AlFe4Sb2 (space group I4/mcm, #140)
functional: a learned potential, on slabs that it relaxed and DFT didn't
weighted surface energy ⟨γ⟩ from the Wulff construction (slabs optimised with an ML potential, not with DFT): 1.14 J/m^2
relative area of the predominant {hkl} family on the equilibrium crystal shape (ECS), from MLIP-optimized slabs without DFT reoptimization: 32 %
flatness of the Wulff polyhedron based on surface slabs relaxed only with a machine-learned force field: 1
equilibrium crystal shape (ECS) elongation from MLFF-relaxed slabs without DFT relaxation: 1
sphericity Ψ of the Wulff construction from slabs optimized with a machine-learned interatomic potential and not with DFT: 0.96

Na2Ga2SiSe6 (space group I4/mcm)
functional: a learned potential, on slabs that it relaxed and DFT didn't
weighted surface energy ⟨γ⟩ from the Wulff construction (slabs optimised with an ML potential, not with DFT): 0.32 J/m^2
relative area of the predominant {hkl} family on the equilibrium crystal shape (ECS), from MLIP-optimized slabs without DFT reoptimization: 50 %
flatness of the Wulff polyhedron based on surface slabs relaxed only with a machine-learned force field: 1
equilibrium crystal shape (ECS) elongation from MLFF-relaxed slabs without DFT relaxation: 2.9
sphericity Ψ of the Wulff construction from slabs optimized with a machine-learned interatomic potential and not with DFT: 0.82

Al8Pt4LiNa (space group R-3m, #166)
functional: a learned potential, on slabs that it relaxed and DFT didn't
weighted surface energy ⟨γ⟩ from the Wulff construction (slabs optimised with an ML potential, not with DFT): 0.38 J/m^2
relative area of the predominant {hkl} family on the equilibrium crystal shape (ECS), from MLIP-optimized slabs without DFT reoptimization: 82 %
flatness of the Wulff polyhedron based on surface slabs relaxed only with a machine-learned force field: 8.54
equilibrium crystal shape (ECS) elongation from MLFF-relaxed slabs without DFT relaxation: 1
sphericity Ψ of the Wulff construction from slabs optimized with a machine-learned interatomic potential and not with DFT: 0.47

NaP (space group P212121, #19)
functional: a learned potential, on slabs that it relaxed and DFT didn't
weighted surface energy ⟨γ⟩ from the Wulff construction (slabs optimised with an ML potential, not with DFT): 0.48 J/m^2
relative area of the predominant {hkl} family on the equilibrium crystal shape (ECS), from MLIP-optimized slabs without DFT reoptimization: 39 %
flatness of the Wulff polyhedron based on surface slabs relaxed only with a machine-learned force field: 1.03
equilibrium crystal shape (ECS) elongation from MLFF-relaxed slabs without DFT relaxation: 1.66
sphericity Ψ of the Wulff construction from slabs optimized with a machine-learned interatomic potential and not with DFT: 0.90

Ru2DyCaSi2 (space group P4/nmm, #129)
functional: a learned potential, on slabs that it relaxed and DFT didn't
weighted surface energy ⟨γ⟩ from the Wulff construction (slabs optimised with an ML potential, not with DFT): 1.13 J/m^2
relative area of the predominant {hkl} family on the equilibrium crystal shape (ECS), from MLIP-optimized slabs without DFT reoptimization: 56 %
flatness of the Wulff polyhedron based on surface slabs relaxed only with a machine-learned force field: 2.73
equilibrium crystal shape (ECS) elongation from MLFF-relaxed slabs without DFT relaxation: 1
sphericity Ψ of the Wulff construction from slabs optimized with a machine-learned interatomic potential and not with DFT: 0.78

Mn3Pb2O8 (space group C2/m, #12)
functional: a learned potential, on slabs that it relaxed and DFT didn't
weighted surface energy ⟨γ⟩ from the Wulff construction (slabs optimised with an ML potential, not with DFT): 0.52 J/m^2
relative area of the predominant {hkl} family on the equilibrium crystal shape (ECS), from MLIP-optimized slabs without DFT reoptimization: 60 %
flatness of the Wulff polyhedron based on surface slabs relaxed only with a machine-learned force field: 3.45
equilibrium crystal shape (ECS) elongation from MLFF-relaxed slabs without DFT relaxation: 1.07
sphericity Ψ of the Wulff construction from slabs optimized with a machine-learned interatomic potential and not with DFT: 0.71

Cu2AuSbSe4 (space group I-42m)
functional: a learned potential, on slabs that it relaxed and DFT didn't
weighted surface energy ⟨γ⟩ from the Wulff construction (slabs optimised with an ML potential, not with DFT): 0.36 J/m^2
relative area of the predominant {hkl} family on the equilibrium crystal shape (ECS), from MLIP-optimized slabs without DFT reoptimization: 78 %
flatness of the Wulff polyhedron based on surface slabs relaxed only with a machine-learned force field: 1
equilibrium crystal shape (ECS) elongation from MLFF-relaxed slabs without DFT relaxation: 1.02
sphericity Ψ of the Wulff construction from slabs optimized with a machine-learned interatomic potential and not with DFT: 0.90

NaY2TiO5Cl (space group P4/nmm)
functional: a learned potential, on slabs that it relaxed and DFT didn't
weighted surface energy ⟨γ⟩ from the Wulff construction (slabs optimised with an ML potential, not with DFT): 0.48 J/m^2
relative area of the predominant {hkl} family on the equilibrium crystal shape (ECS), from MLIP-optimized slabs without DFT reoptimization: 65 %
flatness of the Wulff polyhedron based on surface slabs relaxed only with a machine-learned force field: 4.48
equilibrium crystal shape (ECS) elongation from MLFF-relaxed slabs without DFT relaxation: 1
sphericity Ψ of the Wulff construction from slabs optimized with a machine-learned interatomic potential and not with DFT: 0.64

monoclinic double perovskite NbYSr2O6
functional: a learned potential, on slabs that it relaxed and DFT didn't
weighted surface energy ⟨γ⟩ from the Wulff construction (slabs optimised with an ML potential, not with DFT): 1.31 J/m^2
relative area of the predominant {hkl} family on the equilibrium crystal shape (ECS), from MLIP-optimized slabs without DFT reoptimization: 23 %
flatness of the Wulff polyhedron based on surface slabs relaxed only with a machine-learned force field: 1.02
equilibrium crystal shape (ECS) elongation from MLFF-relaxed slabs without DFT relaxation: 1.01
sphericity Ψ of the Wulff construction from slabs optimized with a machine-learned interatomic potential and not with DFT: 0.94

SnAl2S4 (space group Pnna, #52)
functional: a learned potential, on slabs that it relaxed and DFT didn't
weighted surface energy ⟨γ⟩ from the Wulff construction (slabs optimised with an ML potential, not with DFT): 0.34 J/m^2
relative area of the predominant {hkl} family on the equilibrium crystal shape (ECS), from MLIP-optimized slabs without DFT reoptimization: 51 %
flatness of the Wulff polyhedron based on surface slabs relaxed only with a machine-learned force field: 1.24
equilibrium crystal shape (ECS) elongation from MLFF-relaxed slabs without DFT relaxation: 1.9
sphericity Ψ of the Wulff construction from slabs optimized with a machine-learned interatomic potential and not with DFT: 0.83

alpha-FeNaO2
functional: a learned potential, on slabs that it relaxed and DFT didn't
weighted surface energy ⟨γ⟩ from the Wulff construction (slabs optimised with an ML potential, not with DFT): 0.80 J/m^2
relative area of the predominant {hkl} family on the equilibrium crystal shape (ECS), from MLIP-optimized slabs without DFT reoptimization: 98 %
flatness of the Wulff polyhedron based on surface slabs relaxed only with a machine-learned force field: 1
equilibrium crystal shape (ECS) elongation from MLFF-relaxed slabs without DFT relaxation: 1.07
sphericity Ψ of the Wulff construction from slabs optimized with a machine-learned interatomic potential and not with DFT: 0.81

TiW3 (space group Fm-3m)
functional: a learned potential, on slabs that it relaxed and DFT didn't
weighted surface energy ⟨γ⟩ from the Wulff construction (slabs optimised with an ML potential, not with DFT): 3.59 J/m^2
relative area of the predominant {hkl} family on the equilibrium crystal shape (ECS), from MLIP-optimized slabs without DFT reoptimization: 51 %
flatness of the Wulff polyhedron based on surface slabs relaxed only with a machine-learned force field: 1
equilibrium crystal shape (ECS) elongation from MLFF-relaxed slabs without DFT relaxation: 1
sphericity Ψ of the Wulff construction from slabs optimized with a machine-learned interatomic potential and not with DFT: 0.97

Ta3TiS6 (space group P6322, #182)
functional: a learned potential, on slabs that it relaxed and DFT didn't
weighted surface energy ⟨γ⟩ from the Wulff construction (slabs optimised with an ML potential, not with DFT): 1.59 J/m^2
relative area of the predominant {hkl} family on the equilibrium crystal shape (ECS), from MLIP-optimized slabs without DFT reoptimization: 29 %
flatness of the Wulff polyhedron based on surface slabs relaxed only with a machine-learned force field: 1.33
equilibrium crystal shape (ECS) elongation from MLFF-relaxed slabs without DFT relaxation: 1
sphericity Ψ of the Wulff construction from slabs optimized with a machine-learned interatomic potential and not with DFT: 0.95

Ni2Zr4N (space group Fd-3m, #227)
functional: a learned potential, on slabs that it relaxed and DFT didn't
weighted surface energy ⟨γ⟩ from the Wulff construction (slabs optimised with an ML potential, not with DFT): 2.37 J/m^2
relative area of the predominant {hkl} family on the equilibrium crystal shape (ECS), from MLIP-optimized slabs without DFT reoptimization: 25 %
flatness of the Wulff polyhedron based on surface slabs relaxed only with a machine-learned force field: 1
equilibrium crystal shape (ECS) elongation from MLFF-relaxed slabs without DFT relaxation: 1
sphericity Ψ of the Wulff construction from slabs optimized with a machine-learned interatomic potential and not with DFT: 0.99

Ti3GaKO8 (space group P2/m, #10)
functional: a learned potential, on slabs that it relaxed and DFT didn't
weighted surface energy ⟨γ⟩ from the Wulff construction (slabs optimised with an ML potential, not with DFT): 0.86 J/m^2
relative area of the predominant {hkl} family on the equilibrium crystal shape (ECS), from MLIP-optimized slabs without DFT reoptimization: 30 %
flatness of the Wulff polyhedron based on surface slabs relaxed only with a machine-learned force field: 1.47
equilibrium crystal shape (ECS) elongation from MLFF-relaxed slabs without DFT relaxation: 1.29
sphericity Ψ of the Wulff construction from slabs optimized with a machine-learned interatomic potential and not with DFT: 0.89

CsTi9AlSn2Sb4 (space group P-6m2)
functional: a learned potential, on slabs that it relaxed and DFT didn't
weighted surface energy ⟨γ⟩ from the Wulff construction (slabs optimised with an ML potential, not with DFT): 0.58 J/m^2
relative area of the predominant {hkl} family on the equilibrium crystal shape (ECS), from MLIP-optimized slabs without DFT reoptimization: 69 %
flatness of the Wulff polyhedron based on surface slabs relaxed only with a machine-learned force field: 4.37
equilibrium crystal shape (ECS) elongation from MLFF-relaxed slabs without DFT relaxation: 1
sphericity Ψ of the Wulff construction from slabs optimized with a machine-learned interatomic potential and not with DFT: 0.66